First-principles data

Calculations on VMo5Ni2 (P-4m2) with OFR2 (remark: doubtful: it includes the strain energy of another functional's geometry) yield an excess enthalpy over a mechanical mixture of Pm-3n V3Ni and Pm-3n Mo3Ni of 2.983 meV per atom.